We ran PBEsol ΔSCF on r2SCAN+rVV10 geometries on a surface Hf atom (bonded to 5 O, and to O and C of the adsorbate; 0.8 Å below the adsorbate-free surface's top heavy atom) beside intact adsorbed CO2 on bare monoclinic HfO2(001) (coverage 0.95 per nm²) (remark: its lab check passed, but had no case like this; the surface is metastable, as it has a lower form; less sure for a transition metal in a compound) and found that its binding energy offset of the hafnium 4f7/2 photoemission peak from the substrate's own peak is 0.36 eV.